DFT results

Al2SbAs (space group P-4m2), interstitial Fe, an ordered alloy / DD-RSH-CAM / dNN(Fe–Al) at q = +2: 2.75 Å / dNN(Fe–Al) at q = +1: 2.67 Å